First-principles data

According to SCAN+rVV10, Ni2Si [Pnma] (-1% uniaxial strain along [010]) has a theoretical band gap of 0.00 eV. As measured, unstrained Ni2Si (Pnma) has a band gap of 0 eV (metallic, no gap).